First-principles data

According to WC, LaAu2Cd2 in I4/mmm, no. 139 has a mean atomic volume of 22.8 Å³/atom.